{"compound": "Ba2HO6Os", "space_group": "Cm, monoclinic", "system": "neutral missing O atom (site 1 of 5), 30-atom host supercell, chemical potentials taken from the elemental phases", "method": "MACE-MPA-0 (machine-learned potential)", "remark": "not the ground state", "ΔE_f [eV]": 3.39}
{"compound": "AgIn4", "space_group": "I4/mmm", "system": "neutral Ag vacancy, 25-atom cell, Ag-rich", "method": "PET-OMat-S (machine-learned potential)", "ΔE_f [eV]": 0.02}
{"compound": "Ba2Pd4GaSb3", "space_group": "P-4m2", "system": "neutral Ga-on-Sb antisite (4-fold site), 30-atom cell, from the pure elements", "method": "HSE06", "remark": "doubtful: it includes the strain energy of another functional's geometry", "ΔE_f [eV]": 0.49}
{"compound": "BiI6In2Na", "space_group": "R3, rhombohedral", "system": "neutral missing I atom (site 1 of 2), 30-atom host supercell, chemical potentials taken from the elemental phases", "method": "r2SCAN", "ΔE_f [eV]": 2.06}
{"compound": "As2Ga3InP2", "space_group": "P3m1, trigonal", "system": "neutral antisite Ga on the In sublattice, 32-atom host supercell, chemical potentials taken from the elemental phases", "method": "vdW-DF-C09", "remark": "doubtful: it includes the strain energy of another functional's geometry", "ΔE_f [eV]": -0.53}
{"compound": "Cu8InMg3", "space_group": "Cm, monoclinic", "system": "neutral missing Cu atom (site 6 of 6), 36-atom host supercell, chemical potentials taken from the elemental phases", "method": "SevenNet-0 (machine-learned potential)", "ΔE_f [eV]": 0.82}
{"compound": "Al4AsP3", "space_group": "Pmm2, orthorhombic", "system": "neutral missing Al atom (next to 4 P), 32-atom host supercell, chemical potentials taken from the elemental phases", "method": "rVV10", "remark": "doubtful: it includes the strain energy of another functional's geometry", "ΔE_f [eV]": 4.97}
{"compound": "NiAl4", "space_group": "I4/mmm", "system": "neutral Ni vacancy, 45-atom cell, Al-rich", "method": "r2SCAN+rVV10", "ΔE_f [eV]": 0.17}